Simulation summary

Within ωB97M-V//ωB97X-D3(BJ), the gas-phase dissociation NiMe2 → NiMe + CH3 (remark: not checked against measurements; a ground state's spin is unsure) is found to have a bond dissociation energy at 0 K of 1.81 eV.
aqueous complex formation ([Pb(H2O)6]^2+ + C4H4O6^2- = [Pb(C4H4O6)(H2O)2] + 4 H2O) (ligand, in any protonation state: L-tartrate) was studied in ωB97M-V/SMD//B3LYP-D4 with 12 explicit outer waters (remark: this method missed its lab check; the method's mean absolute error on like measurements is 1.8 log units), where its log stability constant (log₁₀ K) at 25 °C equals 4.4 and its standard Gibbs free energy of reaction at 25 °C equals -25.4 kJ/mol.